r²SCAN+rVV10 predicts that C14H14CdN6O3S2 [C2/c] has a minimum O–H interatomic distance of 0.97 angstrom, a minimum N–H interatomic distance of 1.01 angstrom, a minimum C–H interatomic distance of 1.08 angstrom, a minimum C–N interatomic distance of 1.17 angstrom, a minimum C–O interatomic distance of 1.24 angstrom and a dNN(C–C) of 1.38 angstrom. r²SCAN+U+rVV10 gives C3H3LiMnO6 [P213] a minimum H–C interatomic distance of 1.11 angstrom, a minimum C–O interatomic distance of 1.25 angstrom, a minimum Li–O interatomic distance of 2.04 angstrom and a minimum Mn–O interatomic distance of 2.17 angstrom. r²SCAN+rVV10 predicts that Cs2LaTa6O3Br15 [No. 163] has a minimum Ta–O interatomic distance of 1.97 angstrom, a minimum La–O interatomic distance of 2.53 angstrom, a minimum Ta–Br interatomic distance of 2.60 angstrom and a minimum Cs–Br interatomic distance of 3.63 angstrom. r2SCAN gives TiW6Cr [No. 123] a minimum W–Cr interatomic distance of 2.69 angstrom, a dNN(W–W) of 2.69 angstrom and a minimum Ti–W interatomic distance of 2.73 angstrom. r²SCAN+rVV10 gives FeTaTe2 [No. 14] a dNN(Fe–Fe) of 2.36 angstrom, a minimum Fe–Te interatomic distance of 2.59 angstrom and a minimum Fe–Ta interatomic distance of 2.67 angstrom. r2SCAN predicts that La2Pd2Al [No. 127] has a dNN(Pd–Pd) of 2.86 angstrom, a minimum La–Pd interatomic distance of 2.89 angstrom and a minimum Pd–Al interatomic distance of 3.00 angstrom. r2SCAN gives BaAu6In4 [No. 174] a minimum Au–In interatomic distance of 2.72 angstrom and a minimum Ba–Au interatomic distance of 3.48 angstrom. r2SCAN gives CrPa2O7 [No. 166] a minimum Cr–O interatomic distance of 1.93 angstrom and a minimum Pa–O interatomic distance of 2.09 angstrom. r2SCAN predicts that InGa4Bi [P6/mmm] has a dNN(Ga–Ga) of 2.50 angstrom, a minimum In–Ga interatomic distance of 3.26 angstrom and a minimum Ga–Bi interatomic distance of 3.31 angstrom. r²SCAN+rVV10 gives TlPbAsF6 [No. 143] a minimum As–F interatomic distance of 1.80 angstrom, a minimum Pb–F interatomic distance of 2.33 angstrom and a minimum Tl–F interatomic distance of 2.60 angstrom. r2SCAN predicts that IrZnB [No. 11] has a dNN(B–B) of 1.92 angstrom, a minimum Ir–B interatomic distance of 2.16 angstrom and a minimum Zn–B interatomic distance of 2.32 angstrom. r2SCAN gives Ba3SrRe2N6 [No. 164] a minimum Re–N interatomic distance of 1.78 angstrom, a minimum Sr–N interatomic distance of 2.57 angstrom and a minimum Ba–N interatomic distance of 2.75 angstrom. r²SCAN+rVV10 predicts that N2S3O2 [No. 15] has a minimum S–O interatomic distance of 1.47 angstrom and a minimum N–S interatomic distance of 1.54 angstrom. r2SCAN predicts that Sc2MnIr3 [No. 194] has a minimum Mn–Ir interatomic distance of 2.54 angstrom and a minimum Sc–Ir interatomic distance of 2.92 angstrom. r2SCAN gives AgCuHgF6 [No. 102] a minimum Cu–F interatomic distance of 1.91 angstrom, a minimum Hg–F interatomic distance of 2.24 angstrom and a minimum Ag–F interatomic distance of 2.25 angstrom. r²SCAN+U gives CeNb6Cl18 [No. 148] a minimum Nb–Cl interatomic distance of 2.44 angstrom and a minimum Ce–Cl interatomic distance of 2.78 angstrom. r²SCAN+U gives Sr2CeUO6 [No. 14] a minimum U–O interatomic distance of 2.15 angstrom, a minimum Ce–O interatomic distance of 2.37 angstrom and a minimum Sr–O interatomic distance of 2.50 angstrom. r²SCAN+U gives Li3Ag3CuF8 [C2/m] a minimum Cu–F interatomic distance of 1.88 angstrom, a minimum Li–F interatomic distance of 2.01 angstrom and a minimum Ag–F interatomic distance of 2.28 angstrom. r2SCAN predicts that Hf3B2Bi [No. 194] has a minimum Hf–B interatomic distance of 2.32 angstrom and a minimum Hf–Bi interatomic distance of 3.14 angstrom. r2SCAN gives LaAuIn4 [No. 63] a minimum Au–In interatomic distance of 2.76 angstrom, a dNN(In–In) of 3.06 angstrom and a minimum La–In interatomic distance of 3.20 angstrom. r²SCAN+rVV10 predicts that K10O3Br4 [No. 139] has a minimum K–O interatomic distance of 2.51 angstrom and a minimum K–Br interatomic distance of 3.30 angstrom. r2SCAN gives Y2NiPt4Al3 [P-4m2] a minimum Pt–Al interatomic distance of 2.44 angstrom, a minimum Ni–Pt interatomic distance of 2.54 angstrom and a minimum Y–Pt interatomic distance of 3.06 angstrom. r2SCAN predicts that TiNiPd3 [C2/m] has a minimum Ti–Ni interatomic distance of 2.54 angstrom, a minimum Ti–Pd interatomic distance of 2.59 angstrom and a dNN(Pd–Pd) of 2.67 angstrom. r2SCAN gives ordered W0.875Mo0.125 [No. 166] a minimum W–Mo interatomic distance of 2.74 angstrom. r²SCAN+rVV10 gives C12H12FeN10O2 [P21/c] a minimum O–H interatomic distance of 0.99 angstrom, a minimum C–H interatomic distance of 1.08 angstrom, a dNN(N–N) of 1.31 angstrom, a minimum C–N interatomic distance of 1.33 angstrom and a minimum Fe–N interatomic distance of 1.94 angstrom. r²SCAN+U gives Ca3LaCr2Ti2O12 [No. 1] a minimum Cr–O interatomic distance of 1.88 angstrom, a minimum Ti–O interatomic distance of 1.89 angstrom, a minimum Ca–O interatomic distance of 2.36 angstrom and a minimum La–O interatomic distance of 2.40 angstrom. r2SCAN predicts that Zr2Ti2Zn [No. 15] has a dNN(Ti–Ti) of 2.69 angstrom, a minimum Ti–Zn interatomic distance of 2.79 angstrom and a minimum Zr–Ti interatomic distance of 2.92 angstrom. r²SCAN+U gives Fe2Ti3Sb(PO4)6 [No. 1] a minimum P–O interatomic distance of 1.50 angstrom, a minimum Ti–O interatomic distance of 1.87 angstrom, a minimum Fe–O interatomic distance of 2.10 angstrom and a minimum Sb–O interatomic distance of 2.18 angstrom. r2SCAN predicts that K2CoPt2S4 [No. 12] has a minimum Co–S interatomic distance of 2.23 angstrom, a minimum Pt–S interatomic distance of 2.35 angstrom and a minimum K–S interatomic distance of 3.31 angstrom. r2SCAN gives Ba6Sr3In [P21/m] a minimum Ba–In interatomic distance of 3.63 angstrom, a minimum Sr–In interatomic distance of 3.78 angstrom, a minimum Ba–Sr interatomic distance of 4.12 angstrom and a dNN(Sr–Sr) of 4.30 angstrom. r2SCAN predicts that Sc3Rh4In [No. 166] has a minimum Sc–Rh interatomic distance of 2.71 angstrom and a minimum Rh–In interatomic distance of 2.79 angstrom. r2SCAN gives HfZrRh2Sb2 [No. 6] a minimum Rh–Sb interatomic distance of 2.70 angstrom, a minimum Hf–Rh interatomic distance of 2.71 angstrom and a minimum Zr–Rh interatomic distance of 2.72 angstrom.